## tetragonal GaHg₂CuTe₄ (I4̄2m)
hybrid DFT (HSE06) results
calculated E_g^dir: 0.59 eV

## monoclinic Ti₂NiCuBa₄O₁₂ (C2/m)
hybrid DFT (HSE06) results
calculated E_g^dir: 0.52 eV

## kyanite-type Al₂GeO₅
hybrid DFT (HSE06) results
calculated E_g^dir: 6.12 eV

## tetragonal WCd₃N₄ (I4̄2m)
hybrid DFT (HSE06) results
calculated E_g^dir: 2.87 eV
calculated electronic band gap E_g with SOC included: 2.03 eV